DFT results

Within HSE06+TS, trigonal MoSeTe (P321) (scheme: MBD-FI, parts: layers) is found to have an exfoliation energy in HSE06+TS of 27.6 meV/Å².